With ωB97X-D3(BJ), we obtain for an intermediate in the gas-phase formation of PtH(GeH3)Cl2(CO) from PtCl2(CO) and GeH4 via oxidative addition (singlet, with both the old and the new bonds) a Ge-H bond length (bond that breaks during the reaction) of 1.72 Å, a germanium-hydrogen bond order from Mayer analysis for the bond that the reaction breaks of 0.45, a d(Pt–Ge) for the bond formed by the reaction of 2.59 Å, a MBO of the Pt–Ge bond that forms in the reaction of 0.45, a d(Pt–H) for the bond formed by the reaction of 1.66 Å and a MBO of the Pt–H bond that forms in the reaction of 0.45.